Ba₃Si₂Ge₂ (Immm, no. 71)
functional: PET-MAD-S 1.6 (machine-learned potential)
formation enthalpy: -0.60 eV/atom

TlVS₂O₈ (C2/m, no. 12)
functional: r2SCAN
volume per atom: 14.5 Å3/atom

Mo₃CoPt₂Ni₂ (Pmmm, no. 47)
functional: r2SCAN
remark: doubtful: it includes the strain energy of another functional's geometry
formation enthalpy: -0.07 eV/atom

C6Al2Cl10N2Se4 (P-1)
functional: PET-MAD-S 1.6+D3(BJ) (machine-learned potential)
Voigt–Reuss–Hill shear modulus: 4.17 GPa
Young's modulus (Voigt–Reuss–Hill average): 11.22 GPa
Poisson's ratio (Voigt–Reuss–Hill average): 0.345